Simulation summary

Calculations on orthorhombic PbF2(001) surface (thickness t = 3.9 Å) with GGA-PBE yield a mean nearest-neighbour (NN) spacing of 2.323 Å, a film thickness t from the outermost nuclear positions of 2.163 Å and a minimum distance between any two atoms of 2.280 Å.
Calculations on ordered Hf0.25Zr0.25Ti0.5Si2 (Cm, #8) with MACE-MPA-0 (machine-learned potential) yield a volume of 15.4 Å3/atom.